Crystal	Space group	Case	Theory	Remark	Result
gas-phase reaction SiMe3(OtBu) → SiMe3(OH) + Me2C=CH2	-	-	CCSD(T)//PBE0-D3(BJ)	not checked against measurements	298 K reaction enthalpy 55.5 kJ mol⁻¹
bixbyite In2O3	Ia-3	P on O's site, net spin 1 μB at charge +4 and 0 μB at charge +3	HSE	it has rearranged away from the named sites; one charge is never the lowest (negative U); the host also self-traps holes; such energies were too low in their lab check	classical (Franck-Condon) emission energy for radiative hole capture at charge +3 0.28 eV; vertical photoionisation energy for hole release from charge state +4 2.17 eV